RPA@r²SCAN predicts that cubic RuPd₃Al₄ [No. 229] has an E_form of -0.86 eV per atom.

PET-OMAD-S (machine-learned potential) predicts that monoclinic Pb₂Ge₂PAs₃ [No. 5] has an E_form of 0.12 eV per atom.

SCAN predicts that pyrite-type MgTe₂ [No. 205] (remark: doubtful: it includes the strain energy of another functional's geometry) has an E_form of -0.67 eV per atom.

rev-vdW-DF2 gives monoclinic Al₄HfZrN₄ [No. 10] (remark: doubtful: it includes the strain energy of another functional's geometry) an E_form of -1.12 eV per atom.

DFT-LDA gives orthorhombic Ir₃Ga₂B [No. 25] (remark: doubtful: it includes the strain energy of another functional's geometry) an E_form of -0.32 eV per atom.

GGA-PBEsol predicts that tetragonal Ba₂ZrS₂Te₂ [No. 139] has an E_form of -1.77 eV per atom.

DFT-LDA gives trigonal Ga₂Al₄N₃As₃ [No. 156] (remark: doubtful: it includes the strain energy of another functional's geometry) an E_form of -0.50 eV per atom.

PET-MAD-S 1.6 (machine-learned potential) predicts that orthorhombic AlGa₃AsSb₃ [No. 25] has an E_form of -0.30 eV per atom.

r²SCAN gives orthorhombic CaAg₃Si₂ [No. 65] an E_form of -0.07 eV per atom.

r²SCAN gives tetragonal HfNiAg [No. 107] an E_form of -0.21 eV per atom.

GGA-PBEsol predicts that tetragonal Nb₃C₂ [No. 127] has an E_form of -0.27 eV per atom.

SOGGA gives BaSr2LaO4 [Cm] an E_form of -2.74 eV per atom.

HSE predicts that hexagonal MgHf₄InN₂ [No. 187] (remark: doubtful: it includes the strain energy of another functional's geometry) has an E_form of -0.98 eV per atom.

r²SCAN gives trigonal Ga₂AlN₂P [No. 156] an E_form of -0.57 eV per atom.

PET-OMat-S (machine-learned potential) predicts that orthorhombic Hf₂ZrPb₃ [No. 65] has an E_form of 0.01 eV per atom.

r²SCAN-L predicts that trigonal ScAl₂Si₂ [No. 164] has an E_form of -0.31 eV per atom.

DFT-LDA gives monoclinic In₂Sn [No. 12] an E_form of 0.04 eV per atom.

rev-vdW-DF2 gives ilmenite-type MgGeO3 [R-3] an E_form of -2.35 eV per atom. As measured, MgGeO3 (phase not stated) has a formation enthalpy of -1208.3 kJ/mol (298 K).

MS2 predicts that LaAgZn2 [F-43m] has an E_form of -0.20 eV per atom.

r²SCAN+D3(BJ)-ATM predicts that tetragonal LaLuNb₂O₈ [No. 82] has an E_form of -3.42 eV per atom.

r²SCAN+rVV10 gives Y2InSn [Amm2] (remark: doubtful: it includes the strain energy of another functional's geometry) an E_form of -0.80 eV per atom.

r²SCAN+rVV10 predicts that Ti3NbNi2 [Fmm2] has an E_form of -0.27 eV per atom.

HSE predicts that Lu₂Hf₂O₇ pyrochlore (remark: doubtful: it includes the strain energy of another functional's geometry) has an E_form of -3.60 eV per atom.

r²SCAN gives orthorhombic Sc₄CS₃ [No. 65] an E_form of -1.91 eV per atom.

HSE gives orthorhombic LuScIn₂N₄ [No. 65] an E_form of -0.82 eV per atom.

rev-vdW-DF2 predicts that orthorhombic Mo₄Rh₃Pt [No. 42] (remark: doubtful: it includes the strain energy of another functional's geometry) has an E_form of -0.25 eV per atom.

DFT-LDA predicts that hexagonal CoCrN₂ [No. 186] (remark: doubtful: it includes the strain energy of another functional's geometry) has an E_form of -0.73 eV per atom.

HSE predicts that orthorhombic TiPdSi₂ [No. 31] (remark: doubtful: it includes the strain energy of another functional's geometry) has an E_form of -0.58 eV per atom.

MACE-MPA-0 (machine-learned potential) predicts that TiSe [Pnma] has an E_form of -1.11 eV per atom. Experiment gives TiSe (phase not stated) a formation enthalpy of -1.15 eV/atom (298.15 K, provisional value, uncertainty 42 kJ/mol, phase homogeneity range uncertain, calorimetry).

PET-OMat-S (machine-learned potential) predicts that orthorhombic Mg₅Ag₃ [No. 65] has an E_form of -0.18 eV per atom.

LAK predicts that K2Na2Cd4BiAs3 [I4mm] (remark: doubtful: it includes the strain energy of another functional's geometry) has an E_form of -0.41 eV per atom.

rev-vdW-DF2 gives Ti2CuB2 [Cmmm] (remark: doubtful: it includes the strain energy of another functional's geometry) an E_form of -0.68 eV per atom.